DFT results

We ran r2SCAN+rVV10 on an N atom (bonded to 2 C and Zr, and to Si of the surface) of intact adsorbed Zr(NEtMe)4 on amorphous SiO$_{2}$ after drying, with 1.4 free OH/nm² and exposed, strained Si centers (coverage 0.69 per nm²) (remark: one small patch, and a learned potential made the glass; the surface is metastable, as it has a lower form; at best metastable, as a reacted form is lower) and found that its bond length N-C is 1.49 Å, its bond length N-Zr is 2.41 Å, its bond length N-Si (to the surface) is 1.82 Å and its height above the adsorbate-free surface's top heavy atom is 0.3 Å.